First-principles data

Task: estimate the DFT-PBEsol result for the Se_C defect in β-carborundum (defect charge of +2).
Answer: on-site force constant of Se (in any direction) 20.7 eV/Å²